DFT results

intermetallic SrPdSn3 (I4mm, #107) was studied in the RPA on formation and cohesion (on r2SCAN's orbitals), where its cohesive energy by the RPA equals 3.62 eV per atom.